First-principles data

GGA-PBEsol predicts that PbGeSSe (Pmc2₁, orthorhombic) (-1% equibiaxial strain in (010)) (remark: doubtful) has a hole mass (harmonic mean over directions) of 0.398 m_e.

GGA-PBE predicts that Cu₂GaAlTe₄ (I4̄, tetragonal) (uniaxially strained by +2.4% along [100], zero transverse strain) has a hole mass (harmonic mean over directions) of 0.135 m_e, an energy relative to the unstrained cell of 3.366 meV/atom and a uniaxial stress, positive in tension of 1.618 GPa.

RPBE gives WMoO6 (P4cc) (remark: doubtful) a hole mass (harmonic mean over directions) of 3.239 m_e.

optB88-vdW predicts that SnCdO2 (P4mm) (on the lattice of SnZnO2) (remark: doubtful) has a hole mass (harmonic mean over directions) of 0.876 m_e.